[r2SCAN] La3SnO2 in I4/mmm, V_{La}^{0} (4-fold site), supercell size: 30 atoms: mean outward shift of the defect site's first shell of neighbours = 0.245 Å, largest shift of a host atom = 0.317 Å
[HSE06] GaBr2, (001) slab, thickness ~10 Å, Cl replacing the outermost Br atoms: calculated band gap = 4.17 eV
[TASK] Cs2NaVF6 in R-3m, Pb_{V} (site 1 of 2), 1 in every 4 substituted: net spin moment of the cell = 5 μB, largest spin moment on one atom = 1.914 μB
[HSE06] Ca2PF in Pmmn, (0 1 0) face, 10.6 Å slab: calculated band gap = 0.50 eV
[SevenNet-l3i5 (machine-learned potential)] SrCd2PbTe4 in P2/m: volume = 32.5 Å³/atom
[PBEsol+DMFT] Mn3PtS8 in R-3m: largest lasting moment of a d shell in the paramagnet = 3.230 μB, largest instantaneous moment of a d shell = 3.455 μB
[HSEsol] InSbSeTe2 in R-3m, two-dimensional (2D) nanosheet, 1-layer (remark: doubtful): ionization energy = 5.74 eV
[rev-vdW-DF2+SOC] VS2 in Cmce: density of states within about 0.4 eV of the Fermi level = 0.579 states/eV per atom, largest spin moment on one atom = 0.650 μB, largest orbital moment on one atom, in size = 0.001 μB